Simulation summary

When MgCuRbS₂ [#67] is calculated with PBEsol, the bulk modulus is 26 GPa. We ran MACE-MPA-0 (machine-learned potential) on Pd₄FeTa [#65] and found that its bulk modulus is 167 GPa. We ran r2SCAN on NbSc₂SbO₈ [#65] (using the Sc₂BiSbO₈ cell parameters) and found that its bulk modulus is 163 GPa. We ran Stillinger-Weber (force field) on Zn₄Hg₃CdS₈ [#156] and found that its bulk modulus is 84 GPa.